Computed values

At the r2SCAN meta-GGA level, tellurium trioxide (TeO3) [P6322] (at 600 kelvin) shows a median speed of the phonons responsible for heat conduction along the easiest heat-flow direction of 3.3 km s⁻¹ and a median relaxation time τ of the heat carriers in the direction of maximum thermal conductivity of 7.3 ps.

According to r2SCAN+rVV10, bismuth diselenide (BiSe2) [C2/m] (at 300 kelvin) has a median speed of the phonons responsible for heat conduction along the easiest heat-flow direction of 1.2 km s⁻¹ and a median relaxation time τ of the heat carriers in the direction of maximum thermal conductivity of 10 ps.